Calculated properties

Compound, Case, Functional, Remark, Migration energy of the S interstitial or interstitialcy along [-111] [eV], Migration energy of the S interstitial or interstitialcy along [1-12] [eV]
"diffusion of S along the Mo(110)–TiN(111) coincidence boundary, TiN being Ti-terminated", "matched at 14:13 surface cells, rotated by 0.8°, TiN strained by 0.2% and -2.7%", RPBE, the same calculation in r2SCAN missed its lab check; an idealized interface, 2.32, 2.32